We ran TASK on an O vacancy with Mg in place of Hf beside it near the interface of amorphous HfO2 on amorphous SiO2 (depth in a-HfO2 = 1.2 Å, relative to interface 1) (remark: one site in one model; the glass itself may hold the carrier; a nearby site is lower; a lower state of another sort isn't counted; the same calculation in HSE06 missed its lab check) and found that its trap energy ET − EV for the 0/-2 transition, with respect to the a-HfO2 valence band is 4.42 eV.